DFT results

When cubic CaLaCdCu (space group F-43m, cubic) is calculated with vdW-DF-C09, the volume is 24.4 Å³ per atom. When tetragonal CuGa2Te4 (space group P-42m, tetragonal) is calculated with r²SCAN, the volume is 29.5 Å³ per atom. When tetragonal Na2CsNbO4 (space group I-42m, tetragonal) (-3% biaxial strain parallel to (001), zero out-of-plane strain) is calculated with BLYP+D3(BJ), the static dielectric constant is 5.9. We ran HSE06 on tetragonal GeMoCSn (space group P-4m2, tetragonal) and found that its theoretical band gap is 0.00 eV. We ran LDA on tetragonal Ta5Rh (space group P4/mmm, tetragonal) (+2% biaxial strain parallel to (001), zero out-of-plane strain) and found that its density of states within about 0.2 eV of the Fermi level is 0.863 states/eV per atom. When trigonal Na2SnAs2 (space group P-3m1, trigonal) is calculated with PBEsol, the formation energy is -0.13 eV per atom. We ran N12 on orthorhombic PbCd2Te3 (space group Imm2, orthorhombic) and found that its mean electron effective mass is 0.27 electron masses. We ran SevenNet-l3i5 (machine-learned potential) on Cu2InAuSn2 (space group P-4m2) (remark: without LO-TO splitting) and found that its highest zone-center phonon frequency is 148 cm⁻¹. When tetragonal CsKCd2Cl4Br2 (space group I4/mmm, tetragonal) is calculated with r²SCAN+D4, the formation energy is -1.69 eV per atom. When tetragonal AgCu2SbO4 (space group I-42m, tetragonal) is calculated with PBEsol, the density is 6.483 g/cm³, the mean distance to the nearest neighbour is 2.025 Å, the lattice constant a is 5.085 Å, the lattice constant c is 8.335 Å and the mean distance from the O site to its 4 nearest neighbours is 2.091 Å. When tetragonal MoAl4 (space group I4/m, tetragonal) is calculated with SevenNet-0 (machine-learned potential) (remark: doubtful: it relaxed to a cell whose proportions differ from the given one's by over 8%), the bulk modulus is 114 GPa. We ran PBEsol on trigonal Pb2CdSe3 (space group P-3m1, trigonal) and found that its theoretical band gap is 0.34 eV. We ran PBEsol on tetragonal Cs2NaAlBr5F (space group I4mm, tetragonal) (remark: doubtful: the cell and its end members may not have kept one structure) and found that its energy of mixing from Cs2NaAlF6 and Cs2NaAlBr6 in the Fm-3m structure is 4.712 meV/atom. We ran r²SCAN on orthorhombic Ba2As2O7 (space group Imma, orthorhombic) and found that its hole mass (harmonic mean over directions) is 1.477 m_e and its highest zone-centre vibration of the computed cell is 810.9 cm⁻¹. When orthorhombic Zr2Ti2CoIrSi4 (space group C222, orthorhombic) is calculated with HSE06, the theoretical band gap is 0.00 eV. When Rh5Al (space group P4/mmm) is calculated with HSE06, the density of states within about 0.2 eV of the Fermi level is 0.690 states/eV per atom. When orthorhombic ordered VMo0.25W0.75 (space group Fmmm, orthorhombic) is calculated with PBEsol, the density of states within about 0.4 eV of the Fermi level is 0.917 states/eV per atom, the shear modulus (Hill average) is 86.12 GPa, the Young's modulus (Hill average) is 232.2 GPa, the highest zone-centre vibration of the computed cell is 314.9 cm⁻¹, the energy of mixing from VMo and VW in the Cmmm structure is 0.597 meV/atom and the Poisson's ratio (Hill average) is 0.348. We ran SCAN+rVV10 on monoclinic CdGe2I6 (space group C2/m, monoclinic) and found that its volume is 36.1 Å³ per atom. When tetragonal PdIn2 (space group P4/mmm, tetragonal) is calculated with optB88-vdW (remark: doubtful: it includes the strain energy of another functional's geometry), the formation energy is -0.29 eV per atom. When tetragonal YCo2Ge2 (space group I4/mmm, tetragonal) (biaxially strained by +3% in the (001) plane) is calculated with MACE-MPA-0 (machine-learned potential), the lowest optical phonon at the zone centre (negative if imaginary) is 101.4 cm⁻¹. When monoclinic ScGaAl2N4 (space group P2/m, monoclinic) is calculated with MACE-MPA-0+D3(BJ) (machine-learned potential), the shear modulus (Hill average) is 138.9 GPa, the Young's modulus (Hill average) is 344.2 GPa, the Poisson's ratio (Hill average) is 0.239, the longitudinal speed of sound in a polycrystal is 9.006 km/s, the transverse speed of sound in a polycrystal is 5.273 km/s and the elastic Debye temperature is 826.6 K. We ran PBEsol on orthorhombic ThTeF2 (space group Pmmn, orthorhombic) ([001] axis strained uniaxially by -2.4%) (remark: without LO-TO splitting) and found that its highest zone-center phonon frequency is 385 cm⁻¹. We ran PET-OMAD-S (machine-learned potential) on rhombohedral Al5Bi2AsSb2 (space group R3m, rhombohedral) and found that its bulk modulus is 48 GPa. We ran HSE06 on orthorhombic InGa2N2As (space group Imm2, orthorhombic) (biaxially strained by +0.75% in the (001) plane) and found that its volume is 16.0 Å³ per atom.